{"compound": "MoWTaTi", "space_group": "F-43m", "system": "neutral antisite molybdenum on the tungsten sublattice, supercell size: 32 atoms", "method": "DFT-r2SCAN", "density of states within about 0.4 eV of the Fermi level [states/eV per atom]": 1.162}